Compound  Space group  System  Functional  Remark  Result
L12 Ir3V(311) surface  -  3.4 Å film  HSE06  -  density of states within about 0.2 eV of the Fermi level 0.738 states/eV per atom
Ta5HfC6  P-3m1, trigonal  Ta_Hf^{×}, 48-atom cell  r2SCAN  -  density of states within about 0.4 eV of the Fermi level 0.287 states/eV per atom
In4AuRh(101) surface  P4/mmm, tetragonal  3.7 Å film  SevenNet-0 (machine-learned potential)  -  surface energy 0.54 J/m2
ScSb  P63/mmc  (11-20) surface, 6.1 Å film  mBEEF  -  electron affinity 4.35 eV
AlGa2In4P7  R3m, rhombohedral  Al_Ga^{×} (site 1 of 2), 42-atom cell, from the pure elements  r2SCAN  -  formation energy -0.49 eV
In2PtSc(100) surface  I4/mmm, tetragonal  11.2 Å film  HSE06  doubtful: it includes the strain energy of another functional's geometry  surface energy 0.96 J/m2
Zn5Pt5La2  Pmmm, orthorhombic  -  PBEsol  -  density of states within about 0.4 eV of the Fermi level 0.465 states/eV per atom
NaC2O2  P21/c  neutral O vacancy (3-fold site), 40-atom cell, from the pure elements  MACE-MPA-0 (machine-learned potential)  -  formation energy 4.38 eV